crystal	symmetry	functional	result
Cs4PuS4	I-42m	HSE06	computed energy band gap 2.36 eV
CaMgAg4 intermetallic	C2/m	r2SCAN	average Ca Bader charge 1.36 e; average Mg Bader charge 1.54 e; average Ag Bader charge -0.73 e